At the r²SCAN level, face-centered cubic palladium (-1% equibiaxial strain in (001)) shows a basal-plane ρλ of 4.325 10⁻¹⁶ Ω m², an out-of-plane (c-axis) ρλ product of 4.297 10⁻¹⁶ Ω m², a strain energy per atom of 1.169 meV/atom and a mean biaxial stress (tension positive) of -1.249 GPa.
At the GGA-PBEsol level, Ta₂AsP (Pc, monoclinic) shows an average distance between P and its 6 nearest neighbours of 2.553 angstrom and an average distance between As and its 6 nearest neighbours of 2.570 angstrom.
According to SCAN, Li₃Au (Fm-3m, cubic) has an electronic DOS in a window of about ±0.2 eV centered on the Fermi energy of 0.293 states/eV per atom and an average band velocity magnitude at EF of 7.817 10⁵ m/s.
According to MS2, hcp cadmium (under 1 GPa pressure) has an electronic DOS in a window of about ±0.2 eV centered on the Fermi energy of 0.216 states/eV per atom and an average band velocity magnitude at EF of 14.38 10⁵ m/s.
According to PET-OMAD-S (machine-learned potential), CdZnO2 (P-4m2) has a V/N of 13.8 Å3/atom.
According to GW (G₀W₀@PBE), TiPdGe (F-43m) has a calculated smallest direct gap of 1.866 eV.
According to GLLB-SC, octalithium plumbate (R-3, rhombohedral) (remark: doubtful) has a harmonic average of the effective mass of holes over crystal directions of 2.222 m0.
According to optB86b-vdW, Ag₃Ga (P-3m1, trigonal) has a calculated E_gap of 0.00 eV.